First-principles data

| crystal | space group | case | method | remark | result |
|---|---|---|---|---|---|
| α-cristobalite SiO2(101) surface with 4.9 single silanol groups per nm² | - | Cl atom (in Cl3HMoO2; bonded to Mo; accepting 2 H bonds from O; one of 2 alike) of the adsorbed product of the step O-MoCl4* + H2O2 → O-MoCl3(OOH)* + HCl (earlier: MoCl5 binds at O-H and loses Cl as HCl), coverage 0.61 × 10¹⁴ cm⁻² | r2SCAN+rVV10 | the product may have lower forms | bond length Cl-Mo 2.44 Å; shortest hydrogen-bond length from H to its acceptor (accepted from O) 2.18 Å; height above the adsorbate-free surface's top heavy atom 1.7 Å |
| hydroxylated α-Al2O3(0001), with 15.3 bridging OH per nm² | - | Cl atom (in BCl; bonded to B) of the adsorbed product of the step O-H* + O-BCl2* → (O)2BCl* + HCl (earlier: BCl3 binds at O-H and loses Cl as HCl), coverage 0.73 per nm² | r2SCAN+rVV10 | the product may have lower forms | bond length Cl-B 1.97 Å |
| hydroxylated monoclinic HfO2(-111), with 2.3 terminal OH, 2.3 bridging OH and 2.3 H2O per nm² | - | Hf atom (in C12H33HfN4; bonded to 4 N, and to 2 O of the surface) of reacted Hf(NEtMe)4 (turned into C12H33HfN4 (with H from the slab, on Hf and O)), coverage 0.76 per nm² | r2SCAN ΔSCF on r2SCAN+rVV10 geometries | its lab check passed, but had no case like this; other products may be lower; less sure for a transition metal in a compound | core-level Hf 4f7/2 binding-energy shift (relative to the substrate's own line) -0.12 eV; initial-state part of the Hf 4f7/2 shift (relative to the substrate's own line) -0.09 eV; final-state (screening) part of the Hf 4f7/2 shift (relative to the substrate's own line) -0.03 eV |
| cubic In2O3 | - | Cr replacing In (CrIn), In site with C2 symmetry, neutral charge state, 3 unpaired electrons, defect concentration 1×10²⁰ cm⁻³ | r2SCAN + T-matrix and Boltzmann transport | this method missed its lab check; leaves out scattering by the defect's spin or reorientation | lattice thermal conductivity at 200 K 21.6 W/(m K); lattice thermal conductivity at 400 K 9.35 W/(m K); lattice thermal conductivity at 600 K 6.22 W/(m K) |
| borophosphosilicate glass with three B and two P to 14 Si (modelled as Si28B6P4O75) | - | reaction P-O + HBr → P-Br + H-O of one molecule with one P-O bond, at one 1.56 Å bond picked as typical, with the attacked P bonded to 4 O, and the leaving O to 1 P and 1 Si at an angle of 143° to the bond | transition-state theory on r2SCAN+rVV10 | not checked against measurements; the glass is a bond-switching model; rough, as the saddle's unstable mode wasn't resolved; no tunnelling or back reaction | log10 of the prefactor in s⁻¹ (including the zero-point term, 25 °C) 10.8; log10 of the prefactor in s⁻¹ (including the zero-point term, 400 °C) 11.2; log10 of the prefactor in s⁻¹ (including the zero-point term, 900 °C) 11.3 |
| NNb | No. 187 | Ni replacing N (NiN), chemical potentials bounded by the elemental phases or spontaneous vacancy formation, competing compounds not considered | RPBE on r2SCAN geometries | not checked against measurements | solution energy (Nb-rich, Ni from bulk Ni) 4.57 eV; solution energy (N-rich, Ni from bulk Ni) 6.48 eV |
| wurtzite ZnO | P63mc | Ag on Zn's site next to Li on Zn's site, charge 0, spin 1, about Cs symmetry, nucleus: Zn with 4 O at 1.96 to 1.98 Å, 3.28 Å from the atom with the most spin, mean of 2 alike | r2SCAN on HSE06 geometries | - | quadrupole coupling eQVzz/h of ⁶⁷Zn 4.69 MHz; net spin on the atom (in its Voronoi cell) 0.010 electrons |
| gaseous SiF2(NHtBu) | - | name: (tert-butylamido)difluorosilicon | CCSD(T)//ωB97X-D3(BJ) | not checked against measurements | vertical ionization energy 8.23 eV; adiabatic ionization energy 7.00 eV; vertical electron affinity 0.90 eV; adiabatic electron affinity 1.77 eV; anion vertical detachment energy 2.62 eV |
| the reaction CHCHCHCHCCHCH* → CHCHCCHCH* + C2H2* on Rh(100) | - | - | RPBE//rev-vdW-DF2 | - | activation barrier from the adsorbed reactant 0.96 eV |
| amorphous In-Ga-Zn-O (In:Ga:Zn = 1:1:4) | - | O atom (neighbours Ga at 1.87 Å (which has 4 O), Zn at 1.94 Å (4 O), In at 2.13 Å (5 O); 2.86 Å from the defect) at an O vacancy (charge +2; the missing O was bonded to 1 In and 2 Zn; nearest metals Zn at 1.9 Å, Zn at 2.2 Å, Zn at 2.6 Å, In at 3.0 Å and In at 3.4 Å), 1 eV smearing, energy calibration from the experimental ZnO peak position | r2SCAN with a full core hole | such values missed their lab check; a learned potential made the glass | onset of the O K-edge absorption (where the cross-section reaches 0.25 Mb) 531.45 eV; centroid of the O K-edge absorption (over 528 to 548 eV) 538.46 eV; peak energy of the O K-edge absorption (1st of 3 peaks) 534.8 eV; peak energy of the O K-edge absorption (2nd of 3 peaks) 536.8 eV; peak energy of the O K-edge absorption (3rd of 3 peaks) 544.9 eV |
| amorphous ZrF4 | - | reaction Zr* + 4 F* + Zn(C2H5)2(g) → Zr vacancy + ZrF3(C2H5)(g) + ZnF(C2H5)(g) at a top Zr atom (originally bonded to 6 F), 1.39 nm² cell | RPBE//r2SCAN+rVV10 | r2SCAN+rVV10 missed its lab check on which materials etch; one site of one small amorphous model | overall reaction energy per atom removed 2.48 eV |
| NTa | No. 187 | La replacing Ta (LaTa), chemical potentials bounded by the elemental phases or spontaneous vacancy formation, competing compounds not considered | RPBE on r2SCAN geometries | not checked against measurements; a structure wasn't relaxed in its final electronic state; may not be converged with the cell's size | solution energy (Ta-rich, La from bulk La) 4.44 eV; solution energy (N-rich, La from bulk La) 2.55 eV |